pristine rhodium (111) substrate, O atom (bonded to 3 Rh of the surface) of the adsorbed product of the step OH* → O* + H* (earlier: OH is adsorbed alone), θ = 1.01 nm⁻²; RPBE ΔSCF on r2SCAN+rVV10 geometries (remark: not checked against measurements; the product may have lower forms); O 1s chemical shift from oxygen bonded to 2 H in the free H₂O molecule, vacuum-referenced by adding the adsorbate-free surface's work function: -5.02 eV
HfO2 on Si(001), O atom (bonded to 3 Hf at 2.10 to 2.14 Å; 3.4 Å from the defect's centre; 2.3 Å into the amorphous HfO2 from the interface) at a Si dangling bond (backed by three Si) with P in place of the Si (charge 0; 0.5 Å into the Si from the interface) in a stack; HSE06 ΔSCF (remark: atoms' shifts narrowly missed their lab check; one small model of the interface); O 1s chemical shift relative to the same atom in the absence of the defect: -0.02 eV
monoclinic InGaZnO₄ (P2/m, #10), Hf_In–Vac_Ga, Ga and Zn ordered in rows, charge -2, on the In site with 6 O at 2.15 to 2.21 Å, atom: O with 1 Ga at 1.80 Å and 2 Zn at 1.88 to 2.01 Å, 2.2 Å from the defect; HSE06 ΔSCF on r2SCAN geometries (remark: such values missed their lab check); ΔE_B(O 1s) relative to the same site in the perfect lattice: -1.91 eV; O 1s XPS chemical shift vs. the mean of all oxygen sites in the defect-free crystal: -1.64 eV
amorphous phase of In-Ga-Zn-O with 3:1:2 cation stoichiometry, O atom (neighbours In at 2.03 Å (which has 5 O), Ga at 2.08 Å (4 O), In at 2.14 Å (6 O), In at 2.19 Å (6 O); H at 2.29 Å; 2.29 Å from the defect) at interstitial H (charge -1; as H on metal; nearest metals Ga at 1.8 Å, In at 1.8 Å, Zn at 2.9 Å, In at 3.0 Å and In at 3.3 Å); HSE06 ΔSCF on r2SCAN geometries (remark: not checked against measurements; a learned potential made the glass; usually not the lowest form at this charge; without the cell's charged background, about 0.2 eV higher per unit of positive charge); O 1s XPS binding energy shift vs. the mean over O atoms in the defect-free film: 0.07 eV
Al₂O₃/Si(001), O atom (bonded to 2 Si at 1.65 to 1.66 Å with an angle of 148°; 0.2 Å into the Si from the interface) in a stack; r2SCAN ΔSCF on HSE06 geometries (remark: atoms' shifts narrowly missed their lab check; one small model of the interface; includes this model's interface dipole); O 1s core-level shift with respect to the mean binding energy in the a-Al₂O₃ interior: -0.29 eV
amorphous phase of In-Ga-Zn-O with 4:2:3 cation stoichiometry, O atom (neighbours Ga at 1.84 Å (which has 4 O), Zn at 1.91 Å (4 O), In at 2.16 Å (5 O); 3.35 Å from the defect) at interstitial H (charge -1; as H on metal; nearest metals In at 1.8 Å, Zn at 2.3 Å, In at 2.8 Å, Zn at 3.0 Å and Zn at 3.1 Å); LAK ΔSCF on r2SCAN geometries (remark: not checked against measurements; a learned potential made the glass; usually not the lowest form at this charge; without the cell's charged background, about 0.2 eV higher per unit of positive charge); O 1s XPS binding energy shift vs. the mean over O atoms in the defect-free film: 0.61 eV
a-Al₂O₃-coated a-In₃GaZn₂O₈, O atom (bonded to 2 Al at 1.73 to 1.74 Å with an angle of 138°; 4.9 Å from the defect's centre; 1.8 Å into the amorphous Al2O3 from the interface) at an O vacancy (charge +2; 2.8 Å into the amorphous In3GaZn2O8 from the interface) in a stack; PBEsol ΔSCF on HSE06 geometries (remark: atoms' shifts narrowly missed their lab check; one small model of the interface; includes a wider rearrangement of the stack; atoms move off their sites); O 1s chemical shift relative to the same atom in the absence of the defect: 0.70 eV; initial-state component of the O 1s CLS vs. the same atom in the defect-free cell: 0.86 eV; screening part of the defect-induced O 1s core-level shift (same atom, with vs. without the defect): -0.16 eV
amorphous oxide of In and Ga in the atomic ratio 1:1, O atom (neighbours Ga at 1.95 Å (which has 3 O), In at 2.23 Å (6 O), In at 2.23 Å (6 O), In at 2.37 Å (6 O); 2.6 Å from the defect) at an O vacancy (charge 0; the missing O was bonded to 1 In and 2 Ga; nearest metals Ga at 1.7 Å, Ga at 1.7 Å, In at 2.5 Å, In at 2.9 Å and Ga at 3.2 Å); LAK ΔSCF on r2SCAN geometries (remark: not checked against measurements; a learned potential made the glass); O 1s XPS binding energy shift vs. the mean over O atoms in the defect-free film: -0.32 eV